Formula  Space group  System  Method  Remark  Result
Hf2ZrTiO8  P-42m  +1% biaxial strain in the (001) plane, other dimensions held  DFT (PBEsol)  -  static dielectric constant 31.8
GeIn$_{4}$Sb$_{2}$Se  I-42m  -  PET-MAD-S 1.6 (machine-learned potential)  without LO-TO splitting  highest phonon wavenumber at q = 0 (without LO–TO splitting) 222 cm^-1